DFT results

orthorhombic CuFe3Ge2Ni2 (No. 69) / PET-OMat-S (machine-learned potential) / lowest optical phonon at the zone centre (negative if imaginary): 75.83 cm⁻¹
tetragonal Ag2GeHgTe4 (No. 121), under biaxial strain of +1.5% in the (100) plane / PBEsol / volume: 31.5 Å³ per atom
rhombohedral GeSc2Se (No. 166), sheared by +3.38% between the [0001] and [1-100] axes / HSE06 / theoretical band gap: 0.00 eV
monoclinic Ba2O8Ti3 (No. 12) / MVS (remark: doubtful) / mean electron effective mass: 2.50 electron masses
tetragonal Ru2TiY (No. 123) / r2SCAN / resistivity times mean free path, ρλ (in the basal plane): 10.87 10⁻¹⁶ Ω m² / resistivity times mean free path, ρλ (along c): 12.28 10⁻¹⁶ Ω m²
tetragonal Fe2Ga (No. 140) / r²SCAN+rVV10 / net magnetic moment: 1.70 μB per atom
SbSBr (C2/m), at 4 GPa / HSE06+D3 / lowest optical phonon at the zone centre (negative if imaginary): 56.81 cm⁻¹
BaMnFeP2 (I-4m2) / r2SCAN (remark: doubtful: the cells may be in different spin or electronic states, so their differences needn't come from the stated change) / density of states within about 0.4 eV of the Fermi level: 0.402 states/eV per atom / highest zone-centre vibration of the computed cell: 331.8 cm⁻¹